Computed values

hybrid DFT (HSE06) gives Ba₆Ge₂N (P2₁/c) a calculated band gap of 0.85 eV.